First-principles data

CuLi$_2$NaO$_2$ (space group I4mm) by MACE-MPA-0 (machine-learned potential) (remark: without LO-TO splitting) => highest zone-center phonon 625 cm⁻¹
Cs$_4$Si$_3$Te$_3$ (space group Fmm2) by DFT-r2SCAN => formation energy -0.48 eV per atom
CSiSnTa (space group P3m1) by rev-vdW-DF2 => volume 16.8 Å³ per atom
BC$_3$Mo$_6$ (space group Amm2) by PET-OMAD-S (machine-learned potential) => formation energy 0.01 eV per atom